bulk solid Ni(C5H5)2, molecular crystal, space group P21/c, 2 formula units per primitive cell, an ordered model of a disordered crystal | rev-vdW-DF2 | density 1.607 g/cm3 | unique-axis cell parameter 8.135 Å | frequency of the lowest optical mode at the Γ point 40 cm-1
Ti (P6_3/mmc), randomly placed P atoms on Ti sites, 12.0 per 100 lattice sites | PBEsol (remark: the lattice partly rebuilt itself on relaxing; a cell changed shape, which a film might not allow) | density 4.77 g/cm3 | (V − V_perfect)/V_perfect at equal number of lattice sites (uncertainty ≥ 0.5 pp) -4.6 %
tetragonal (P42/nmc) Hf0.5Zr0.5O2:Fe with Fe at a cation-site fraction of 6.25% and compensating V_O at an O-site fraction of 1.56%, stress-free, one quasi-random Hf15Zr15Fe2O63 cell | r²SCAN+rVV10 | density 8.066 g/cm3
NiSi (Pnma), randomly placed Ni atoms on Si sites, 6.2 per 100 lattice sites, or 12% of the Si sites | PBEsol (remark: many defects may have changed form on relaxing; a cell changed shape, which a film might not allow; not fully relaxed) | density 6.47 g/cm3 | (V − V_perfect)/V_perfect at equal number of lattice sites (uncertainty ≥ 0.5 pp) -1.8 %
monoclinic Hf0.5Zr0.5O2, space group P21/c, with Ce substituted on 6.25% of the cation sublattice, clamped to the polar phase's (111) plane at -1% biaxial strain, in its own lowest orientation, one quasi-random Hf15Zr15Ce2O64 cell | r²SCAN+rVV10 (remark: the monoclinic phase is strongly distorted) | density 7.881 g/cm3 | effective polar phonon frequency 270 cm-1
tetragonal polymorph of HfO2 (P42/nmc) with titanium replacing 6.25% of the host cations, clamped to the polar phase's (111) plane at +1% biaxial strain, in its own lowest orientation, one quasi-random Hf30Ti2O64 cell | r²SCAN+rVV10 (remark: the tetragonal cell is distorted, and is tetragonal only on average) | density 10.184 g/cm3 | effective polar phonon frequency 179 cm-1
amorphous Ir20Al80, melt-quenched | PBEsol (remark: a learned potential made the glass) | density 6.17 g/cm3
solid Ti(C13H21)(Me)3 (C13H21 has SMILES CC(C)(C)c1cc[c-](C(C)(C)C)c1), molecular crystal, space group P21/c, 4 formula units per primitive cell, hypothetical packing copied from the Hf analogue | rev-vdW-DF2 | density 1.101 g/cm3 | unique-axis cell parameter 9.574 Å
monoclinic P21/c HfO2 with 12.5% cation-site Al doping and 3.12% of O sites vacant for charge compensation, clamped to the polar phase's (001) plane at 0% biaxial strain, in its own lowest orientation, one quasi-random Hf28Al4O62 cell | r²SCAN+rVV10 | density 9.494 g/cm3 | effective polar phonon frequency 338 cm-1
tetragonal P42/nmc phase of Hf0.5Zr0.5O2 with Y (6.25% of cation sites) and Gd (6.25% of cation sites), charge-balanced by vacancies on 3.12% of the O sublattice, stress-free, one quasi-random Hf14Zr14Y2Gd2O62 cell | r²SCAN+rVV10 (remark: the tetragonal cell is distorted, and is tetragonal only on average; nearer to cubic than to tetragonal) | density 8.098 g/cm3 | effective polar phonon frequency 257 cm-1
Pca2₁ ZrO2, (111) film at +2% biaxial strain | r²SCAN+rVV10 | density 5.901 g/cm3 | effective polar phonon frequency 285 cm-1
polar orthorhombic (Pca21) HfO2 with La on 3.12% of the cation sites, Gd on 3.12% of the cation sites and compensating vacancies on 1.56% of the O sites, stress-free, one quasi-random Hf30LaGdO63 cell | r²SCAN+rVV10 | density 10.284 g/cm3 | effective polar phonon frequency 301 cm-1
WSi2 (I4/mmm), randomly placed interstitial O atoms, 12.2 per 100 lattice sites | PBEsol | density 9.32 g/cm3 | (V − V_perfect)/V_perfect at equal number of lattice sites (uncertainty ≥ 0.5 pp) 9.3 %
tetragonal (P42/nmc) Hf0.5Zr0.5O2 with Ge on 6.25% of the cation sites and Ti on 6.25% of the cation sites, stress-free, one quasi-random Hf14Zr14Ge2Ti2O64 cell | r²SCAN+rVV10 | density 7.905 g/cm3
tetragonal (P42/nmc) Hf0.75Zr0.25O2:La with La at a cation-site fraction of 12.5% and compensating V_O at an O-site fraction of 3.12%, stress-free, one quasi-random Hf21Zr7La4O62 cell | r²SCAN+rVV10 (remark: the tetragonal cell is distorted, and is tetragonal only on average; nearer to cubic than to tetragonal) | density 8.976 g/cm3 | effective polar phonon frequency 243 cm-1
monoclinic Hf0.5Zr0.5O2, space group P21/c, with Ti substituted on 6.25% of the cation sublattice, clamped to the polar phase's (001) plane at +2% biaxial strain, in its own lowest orientation, one quasi-random Hf15Zr15Ti2O64 cell | r²SCAN+rVV10 | density 7.764 g/cm3 | effective polar phonon frequency 341 cm-1
Ti-substituted Pca2₁ ZrO2, 6.25% of cation sites, (001) film at +1% biaxial strain, one quasi-random Zr30Ti2O64 cell | r²SCAN+rVV10 | density 5.863 g/cm3 | effective polar phonon frequency 287 cm-1
polar orthorhombic (Pca21) ZrO2 with Al on 3.12% of the cation sites and F on 1.56% of the anion sites, stress-free, one quasi-random Zr31AlO63F cell | r²SCAN+rVV10 | density 5.955 g/cm3 | effective polar phonon frequency 305 cm-1
solid Hf(C5H5)2(Me)Cl, molecular crystal, space group P21/c, 4 formula units per primitive cell, hypothetical packing copied from the Zr analogue, an ordered model of a disordered crystal | rev-vdW-DF2 | density 2.277 g/cm3 | unique-axis cell parameter 11.678 Å
Ti5Si3 (P6_3/mcm), antisite disorder, long-range order parameter 0.76, where 1 is ordered and 0 random | PBEsol | density 4.42 g/cm3 | (V − V_perfect)/V_perfect at equal number of lattice sites (uncertainty ≥ 0.5 pp) 0.9 %
solid Ir(nbd)(C5H5), molecular crystal, space group C2/c, 8 formula units per primitive cell, hypothetical packing copied from the Co analogue, an ordered model of a disordered crystal | rev-vdW-DF2 | density 2.517 g/cm3 | unique-axis cell parameter 5.756 Å
monoclinic Hf0.5Zr0.5O2, space group P21/c, with Te substituted on 3.12% of the cation sublattice, stress-free, one quasi-random Zr16Hf15TeO64 cell | r²SCAN+rVV10 | density 7.869 g/cm3 | effective polar phonon frequency 343 cm-1
wurtzite-type GaN with iron substituted on 25% of the cation sites, stress-free, one quasi-random Ga36Fe12N48 cell | r²SCAN+rVV10 (remark: an electronic state is unsure) | density 5.822 g/cm3
solid Al(C8H20N3)H2 (C8H20N3 has SMILES CN(C)CC[N-]CCN(C)C), molecular crystal, space group Pbcn, 4 formula units per primitive cell | rev-vdW-DF2 | density 1.069 g/cm3 | smallest lattice constant 9.218 Å | middle lattice constant 10.899 Å | greatest of the three unit-cell edge lengths 11.584 Å